orthorhombic ScZr3Pt2 in Pmc21 | r2SCAN | volume 20.8 Å³ per atom
BaGa2Al2 in P4/nmm | r2SCAN | volume 22.7 Å³ per atom
rhombohedral HfPd12Au6 in R-3 | r2SCAN | volume 15.9 Å³ per atom
HfMoCo4 in F-43m | r2SCAN | volume 13.1 Å³ per atom